Simulation summary

crystal  space group  system  theory  remark  ionization energy [eV]
scandium indium nitride Sc2InN3  No. 59  (010) facet, thickness t = 9.1 Å  WC  -  3.78
copper(II) tetracyanoborate  -  phosphorus on the nitrogen site (site 1 of 3) in a sheet, site fraction 1/8  r2SCAN  doubtful  7.03
Sc2S3  Fddd  (100) surface, 3.7 Å film  r2SCAN  -  6.22
rhombohedral chromium(III) chloride  -  isolated sheet, N = 2 layers  HSE06  -  8.43
barium copper manganese selenide BaCuMnSe3  No. 63  (110) facet, thickness t = 3.8 Å  HSE06  -  4.93
sodium antimony disulfide  -  (001) surface slab, thickness ≈ 11 Å, Li substituted for the outermost Na  BEEF-vdW  -  5.23
K2CaSn2S4  C2/m  (010) surface, 4.0 Å film  r2SCAN  -  4.75
rubidium silver rhodium chloride Rb2AgRhCl6  No. 225  (110) facet, thickness t = 7.0 Å  HSE12s  -  7.43
LiLuSTe (11-20)  No. 156  thickness t = 8.2 Å  r2SCAN+D3(BJ)+SOC  -  5.47
Sc2BiSbTe6  No. 8  isolated sheet, N = 2 layers  rev-vdW-DF2  doubtful  5.31
KCdSbCl6 (11-20)  No. 149  thickness t = 6.8 Å  N12  -  7.11
CsHO  Pnma  (010) surface, 8.6 Å film  HISS  -  4.85
alumina (100)  No. 36  thickness t = 9.7 Å  HSE06  -  9.84
GaAl4N5  Immm  (001) surface, 7.2 Å film  TASK  -  4.33
potassium lithium gallium arsenide K2LiGaAs2  No. 64  (110) facet, thickness t = 14.4 Å  r2SCAN+rVV10+SOC  -  3.53
Pb2SSe  I41/amd  (001) surface, 9.0 Å film  HSE06  -  4.65